When a Br atom (bonded to Al of the surface; accepting an H bond from O) of reacted HBr (split into Br (on Al) and H (on O)) on hydroxyl-covered α-Al₂O₃(0001) bearing 5.1 bridging and 5.1 terminal OH per nm² (surface concentration Γ = 0.73 nm⁻²) is calculated with r²SCAN ΔSCF on r²SCAN+rVV10 geometries (remark: not checked against measurements; other products may be lower), the Br 3d5/2 core-level shift (CLS) from the line of Br bound to H in gas-phase HBr is -2.70 eV, the initial-state contribution to the Br 3d5/2 core-level shift relative to Br bonded to H in gas-phase HBr is -0.80 eV and the final-state effect on the Br 3d5/2 core-electron binding energy shift from Br bonded to H in gaseous HBr is -1.90 eV.
We ran PBEsol ΔSCF on r²SCAN+rVV10 geometries on a Br atom (in BrGa; bonded to Ga) of reacted GaBr3 (split into BrGa (on Cu) and 2 × Br (on Cu)) on bare Cu(111) (coverage 1.14 per nm²) (remark: not checked against measurements; other products may be lower; a charge-transfer final state, so the main line may lie higher) and found that its Br 3d5/2 BE shift (after adding the work function of the surface without adsorbates, reference: Br attached to Ga in GaBr₃ vapor) is -2.52 eV.